Computed values

crystal, symmetry, system, theory, remark, result
Zn₁₁Ca, "I4₁/amd, No. 141", after r2SCAN structural relaxation, LAK + Boltzmann transport with a constant mean free path, the same calculation in r2SCAN missed its lab check; the mean Hall coefficient's sign depends on the scattering that is assumed, "295 K ordinary Hall coeff. (low field, B along a, − for electrons, + for holes) 1.95 ×10⁻¹⁰ m³/C; ordinary part of the weak-field Hall coefficient at 295 K for H//c (R_H < 0 if electron-like) 2.95 ×10⁻¹⁰ m³/C; orientation-averaged normal Hall coefficient at 295 K (low field, negative for n-type conduction) 2.28 ×10⁻¹⁰ m³/C"
PbAgLi₂, "F4̄3m, No. 216", after r2SCAN structural relaxation, r²SCAN with spin–orbit coupling + Boltzmann transport with a constant relaxation time, the same calculation in r2SCAN missed its lab check on Hall coefficients for a constant mean free path, ordinary Hall coefficient for ω_cτ ≪ 1 at 295 K (R_H < 0 for electrons) 2.21 ×10⁻¹⁰ m³/C
AlPtCa, "Pnma, No. 62", r2SCAN-optimized geometry with lattice parameters b < a < c, r²SCAN + Boltzmann transport with a constant mean free path, "this method missed its lab check; the mean Hall coefficient's sign depends on the scattering that is assumed; the bands' parts of the mean Hall coefficient nearly cancel, so unequal scattering could change even its sign; so anisotropic that a polycrystal's value can lie far from the mean", "295 K ordinary Hall coeff. (low field, B along a, − for electrons, + for holes) 0.628 ×10⁻¹⁰ m³/C; ordinary Hall effect (OHE) coefficient in a weak b-axis magnetic field at 295 K (negative for electrons) -4.12 ×10⁻¹⁰ m³/C; ordinary part of the weak-field Hall coefficient at 295 K for H//c (R_H < 0 if electron-like) 1.95 ×10⁻¹⁰ m³/C; orientation-averaged normal Hall coefficient at 295 K (low field, negative for n-type conduction) -0.513 ×10⁻¹⁰ m³/C"
Rb5Cd2Tl11, Amm2, "r2SCAN structure, axes a < c < b", r²SCAN with spin–orbit coupling + Boltzmann transport with a constant mean free path, the same calculation in r2SCAN missed its lab check; may not be converged; so anisotropic that a polycrystal's value can lie far from the mean, "295 K ordinary Hall coeff. (low field, B along a, − for electrons, + for holes) 153 ×10⁻¹⁰ m³/C; ordinary Hall effect (OHE) coefficient in a weak b-axis magnetic field at 295 K (negative for electrons) 52.5 ×10⁻¹⁰ m³/C; ordinary part of the weak-field Hall coefficient at 295 K for H//c (R_H < 0 if electron-like) 67.2 ×10⁻¹⁰ m³/C; orientation-averaged normal Hall coefficient at 295 K (low field, negative for n-type conduction) 91.0 ×10⁻¹⁰ m³/C"
LiC6, P6/mmm, r2SCAN structure, LAK + Boltzmann transport with a constant mean free path, the same calculation in r2SCAN missed its lab check; so anisotropic that a polycrystal's value can lie far from the mean, "295 K ordinary Hall coeff. (low field, B along a, − for electrons, + for holes) -3.86 ×10⁻¹⁰ m³/C; ordinary part of the weak-field Hall coefficient at 295 K for H//c (R_H < 0 if electron-like) -0.028 ×10⁻¹⁰ m³/C; orientation-averaged normal Hall coefficient at 295 K (low field, negative for n-type conduction) -2.58 ×10⁻¹⁰ m³/C"
Rh₃La₄, "I4̄3d, No. 220", after r2SCAN structural relaxation, r²SCAN + Boltzmann transport with a constant mean free path, "this method missed its lab check; the bands' parts of the mean Hall coefficient nearly cancel, so unequal scattering could change even its sign", ordinary Hall coefficient for ω_cτ ≪ 1 at 295 K (R_H < 0 for electrons) -1.55 ×10⁻¹⁰ m³/C
Rh2Al9, P21/c, "r2SCAN structure, axes a < b < c", r²SCAN + Boltzmann transport with a constant mean free path, this method missed its lab check, "orientation-averaged normal Hall coefficient at 295 K (low field, negative for n-type conduction) 4.64 ×10⁻¹⁰ m³/C"
Sn₄Ir₄Sr₃, "I4̄3m, No. 217", after r2SCAN structural relaxation, HSE06 + Boltzmann transport with a constant mean free path, the same calculation in r2SCAN missed its lab check; the mean Hall coefficient's sign depends on the scattering that is assumed, ordinary Hall coefficient for ω_cτ ≪ 1 at 295 K (R_H < 0 for electrons) -1.15 ×10⁻¹⁰ m³/C
NiAs-type SnIr, "P6₃/mmc, No. 194", -, RPBE + Boltzmann transport with electron-phonon scattering, the same calculation in r2SCAN missed its lab check on Hall coefficients for a constant mean free path, "295 K ordinary Hall coeff. (low field, B along a, − for electrons, + for holes) 0.050 ×10⁻¹⁰ m³/C; ordinary part of the weak-field Hall coefficient at 295 K for H//c (R_H < 0 if electron-like) -0.778 ×10⁻¹⁰ m³/C; orientation-averaged normal Hall coefficient at 295 K (low field, negative for n-type conduction) -0.226 ×10⁻¹⁰ m³/C; phonon-limited μ_H at 295 K (from directional averages) 2.2 cm²/Vs"
Pt₇Li, "Fm3̄m, No. 225", after r2SCAN structural relaxation, LAK + Boltzmann transport with a constant mean free path, the same calculation in r2SCAN missed its lab check; the mean Hall coefficient's sign depends on the scattering that is assumed, ordinary Hall coefficient for ω_cτ ≪ 1 at 295 K (R_H < 0 for electrons) 0.214 ×10⁻¹⁰ m³/C
SnAuCu, "I4/mmm, No. 139", after r2SCAN structural relaxation, r²SCAN + Boltzmann transport with a constant relaxation time, this method missed its lab check on Hall coefficients for a constant mean free path, "295 K ordinary Hall coeff. (low field, B along a, − for electrons, + for holes) -0.972 ×10⁻¹⁰ m³/C; ordinary part of the weak-field Hall coefficient at 295 K for H//c (R_H < 0 if electron-like) -0.525 ×10⁻¹⁰ m³/C; orientation-averaged normal Hall coefficient at 295 K (low field, negative for n-type conduction) -0.823 ×10⁻¹⁰ m³/C"
YOsB2, Pnma, "r2SCAN structure, axes b < a < c", PBEsol + Boltzmann transport with a constant mean free path, the same calculation in r2SCAN missed its lab check; a component's sign depends on the scattering that is assumed, "295 K ordinary Hall coeff. (low field, B along a, − for electrons, + for holes) -6.76 ×10⁻¹⁰ m³/C; ordinary Hall effect (OHE) coefficient in a weak b-axis magnetic field at 295 K (negative for electrons) 4.30 ×10⁻¹⁰ m³/C; ordinary part of the weak-field Hall coefficient at 295 K for H//c (R_H < 0 if electron-like) -0.771 ×10⁻¹⁰ m³/C; orientation-averaged normal Hall coefficient at 295 K (low field, negative for n-type conduction) -1.08 ×10⁻¹⁰ m³/C"
PbTaS2, P63/mmc, r2SCAN structure, HSE06 + Boltzmann transport with a constant relaxation time, the same calculation in r2SCAN missed its lab check on Hall coefficients for a constant mean free path; may not be converged; so anisotropic that a polycrystal's value can lie far from the mean, "295 K ordinary Hall coeff. (low field, B along a, − for electrons, + for holes) 2.62 ×10⁻¹⁰ m³/C; ordinary part of the weak-field Hall coefficient at 295 K for H//c (R_H < 0 if electron-like) 0.548 ×10⁻¹⁰ m³/C; orientation-averaged normal Hall coefficient at 295 K (low field, negative for n-type conduction) 1.93 ×10⁻¹⁰ m³/C"
AlLuSi, "Cmcm, No. 63", "r²SCAN geometry, a < c < b setting", r²SCAN + Boltzmann transport with a constant relaxation time, this method missed its lab check on Hall coefficients for a constant mean free path; the mean Hall coefficient's sign depends on the scattering that is assumed; so anisotropic that a polycrystal's value can lie far from the mean, "295 K ordinary Hall coeff. (low field, B along a, − for electrons, + for holes) -2.40 ×10⁻¹⁰ m³/C; ordinary Hall effect (OHE) coefficient in a weak b-axis magnetic field at 295 K (negative for electrons) -3.13 ×10⁻¹⁰ m³/C; ordinary part of the weak-field Hall coefficient at 295 K for H//c (R_H < 0 if electron-like) 3.69 ×10⁻¹⁰ m³/C; orientation-averaged normal Hall coefficient at 295 K (low field, negative for n-type conduction) -0.617 ×10⁻¹⁰ m³/C"
Pt₃Si, "Pnma, No. 62", "geometry optimized at the r²SCAN level, axis convention c < a < b", HSE06 + Boltzmann transport with a constant relaxation time, the same calculation in r2SCAN missed its lab check on Hall coefficients for a constant mean free path; a component's sign depends on the scattering that is assumed, "295 K ordinary Hall coeff. (low field, B along a, − for electrons, + for holes) 10.8 ×10⁻¹⁰ m³/C; ordinary Hall effect (OHE) coefficient in a weak b-axis magnetic field at 295 K (negative for electrons) -2.54 ×10⁻¹⁰ m³/C; ordinary part of the weak-field Hall coefficient at 295 K for H//c (R_H < 0 if electron-like) 11.9 ×10⁻¹⁰ m³/C; orientation-averaged normal Hall coefficient at 295 K (low field, negative for n-type conduction) 6.74 ×10⁻¹⁰ m³/C"
Pb₂Pt, "I4/mcm, No. 140", after r2SCAN structural relaxation, r²SCAN with spin–orbit coupling + Boltzmann transport with a constant relaxation time, the same calculation in r2SCAN missed its lab check on Hall coefficients for a constant mean free path; the mean Hall coefficient's sign depends on the scattering that is assumed, "295 K ordinary Hall coeff. (low field, B along a, − for electrons, + for holes) 1.71 ×10⁻¹⁰ m³/C; ordinary part of the weak-field Hall coefficient at 295 K for H//c (R_H < 0 if electron-like) 0.673 ×10⁻¹⁰ m³/C; orientation-averaged normal Hall coefficient at 295 K (low field, negative for n-type conduction) 1.36 ×10⁻¹⁰ m³/C"
PdCu4, P42/m, r2SCAN structure, HSE06 + Boltzmann transport with a constant relaxation time, the same calculation in r2SCAN missed its lab check on Hall coefficients for a constant mean free path, "295 K ordinary Hall coeff. (low field, B along a, − for electrons, + for holes) -1.03 ×10⁻¹⁰ m³/C; ordinary part of the weak-field Hall coefficient at 295 K for H//c (R_H < 0 if electron-like) 0.293 ×10⁻¹⁰ m³/C; orientation-averaged normal Hall coefficient at 295 K (low field, negative for n-type conduction) -0.587 ×10⁻¹⁰ m³/C"
Al₂YGe₂, "P3̄m1, No. 164", after r2SCAN structural relaxation, r²SCAN with spin–orbit coupling + Boltzmann transport with a constant mean free path, the same calculation in r2SCAN missed its lab check; so anisotropic that a polycrystal's value can lie far from the mean, "295 K ordinary Hall coeff. (low field, B along a, − for electrons, + for holes) -7.38 ×10⁻¹⁰ m³/C; ordinary part of the weak-field Hall coefficient at 295 K for H//c (R_H < 0 if electron-like) -1.33 ×10⁻¹⁰ m³/C; orientation-averaged normal Hall coefficient at 295 K (low field, negative for n-type conduction) -5.37 ×10⁻¹⁰ m³/C"
C15 Laves phase Pt₂Ba, -, after r2SCAN structural relaxation, r²SCAN with spin–orbit coupling + Boltzmann transport with a constant mean free path, the same calculation in r2SCAN missed its lab check; the mean Hall coefficient's sign depends on the scattering that is assumed, ordinary Hall coefficient for ω_cτ ≪ 1 at 295 K (R_H < 0 for electrons) -4.49 ×10⁻¹⁰ m³/C
SnPb₃Zr₅, "P6₃/mcm, No. 193", after r2SCAN structural relaxation, r²SCAN with spin–orbit coupling + Boltzmann transport with a constant relaxation time, the same calculation in r2SCAN missed its lab check on Hall coefficients for a constant mean free path; so anisotropic that a polycrystal's value can lie far from the mean, "295 K ordinary Hall coeff. (low field, B along a, − for electrons, + for holes) -1.17 ×10⁻¹⁰ m³/C; ordinary part of the weak-field Hall coefficient at 295 K for H//c (R_H < 0 if electron-like) 12.0 ×10⁻¹⁰ m³/C; orientation-averaged normal Hall coefficient at 295 K (low field, negative for n-type conduction) 3.23 ×10⁻¹⁰ m³/C"
La₃B₂N₄, "Immm, No. 71", "relaxed using the r2SCAN functional, a the shortest axis and c the longest", LAK + Boltzmann transport with a constant relaxation time, the same calculation in r2SCAN missed its lab check on Hall coefficients for a constant mean free path; a component's sign depends on the scattering that is assumed; so anisotropic that a polycrystal's value can lie far from the mean, "295 K ordinary Hall coeff. (low field, B along a, − for electrons, + for holes) -17.1 ×10⁻¹⁰ m³/C; ordinary Hall effect (OHE) coefficient in a weak b-axis magnetic field at 295 K (negative for electrons) 7.96 ×10⁻¹⁰ m³/C; ordinary part of the weak-field Hall coefficient at 295 K for H//c (R_H < 0 if electron-like) -1.85 ×10⁻¹⁰ m³/C; orientation-averaged normal Hall coefficient at 295 K (low field, negative for n-type conduction) -3.66 ×10⁻¹⁰ m³/C"
ZnPd₂, "Pnma, No. 62", r2SCAN-optimized geometry with lattice parameters b < a < c, PBEsol + Boltzmann transport with a constant relaxation time, the same calculation in r2SCAN missed its lab check on Hall coefficients for a constant mean free path, "295 K ordinary Hall coeff. (low field, B along a, − for electrons, + for holes) -3.09 ×10⁻¹⁰ m³/C; ordinary Hall effect (OHE) coefficient in a weak b-axis magnetic field at 295 K (negative for electrons) -1.86 ×10⁻¹⁰ m³/C; ordinary part of the weak-field Hall coefficient at 295 K for H//c (R_H < 0 if electron-like) 0.557 ×10⁻¹⁰ m³/C; orientation-averaged normal Hall coefficient at 295 K (low field, negative for n-type conduction) -1.46 ×10⁻¹⁰ m³/C"
IrGe, Pnma, "r2SCAN structure, axes b < a < c", LAK + Boltzmann transport with a constant relaxation time, the same calculation in r2SCAN missed its lab check on Hall coefficients for a constant mean free path; so anisotropic that a polycrystal's value can lie far from the mean, "295 K ordinary Hall coeff. (low field, B along a, − for electrons, + for holes) 1.06 ×10⁻¹⁰ m³/C; ordinary Hall effect (OHE) coefficient in a weak b-axis magnetic field at 295 K (negative for electrons) 0.252 ×10⁻¹⁰ m³/C; ordinary part of the weak-field Hall coefficient at 295 K for H//c (R_H < 0 if electron-like) 1.51 ×10⁻¹⁰ m³/C; orientation-averaged normal Hall coefficient at 295 K (low field, negative for n-type conduction) 0.941 ×10⁻¹⁰ m³/C"
antiperovskite Sc3AlC, Pm-3m, r2SCAN structure, r²SCAN + Boltzmann transport with a constant mean free path, "this method missed its lab check; its Fermi surface is small, so slight doping could change this greatly", ordinary Hall coefficient for ω_cτ ≪ 1 at 295 K (R_H < 0 for electrons) -100 ×10⁻¹⁰ m³/C